Computed values

crystal & symmetry & system & experimental value & functional & remark & result \\
\hline
antifluorite Na$_2$Te & - & - & a = 7.31 Å (fluorite, X-ray diffraction), density = 2.9 g/cm³ & PBEsol & - & unit cell dimension a 7.237 Å; theoretical density 3.042 g cm⁻³; mean NN distance 3.134 Å; minimum interatomic distance 3.134 Å \\
AgI & I-4m2 & under +3% of biaxial strain in the (001) plane & - & PBE & - & unit cell dimension a 4.827 Å; c-axis length 6.313 Å \\
AlGa$_2$N$_3$ & P3m1 & - & - & PBE & - & unit cell dimension a 3.183 Å; c-axis length 7.802 Å; theoretical density 5.056 g cm⁻³; mean NN distance 1.935 Å; minimum interatomic distance 1.900 Å \\
HfO$_4$Ti & C2/m & - & - & PBEsol & doubtful & unit cell dimension a 10.76 Å; c-axis length 7.727 Å \\